First-principles data

Compound  Space group  Theory  Remark  Formation energy per atom [eV/atom]
YIn4GaN6  C2/m  HSE06 hybrid DFT  -  -0.09
SrCa2TeO6  R-3  PBEsol+D3(BJ)  doubtful: it includes the strain energy of another functional's geometry  -2.51
copper tantalum nitride  P4/mmm  PET-OMat-S (machine-learned potential)  -  -0.33
ordered TaW0.5Mo0.5P2  P-6m2  HSE06 hybrid DFT  doubtful: it includes the strain energy of another functional's geometry  -0.81
ordered Na2Al0.5In0.5I3  C2/m  AM05  -  -0.93
SrAuSn  P63/mmc  WC  doubtful: it relaxed to a cell whose proportions differ from the given one's by over 8%  -0.72
ScInGaAl  Pmmm  DFT-LDA  doubtful: it includes the strain energy of another functional's geometry  -0.45
CsAuHgTe2  Cmme  DFT (PBEsol)  -  -0.43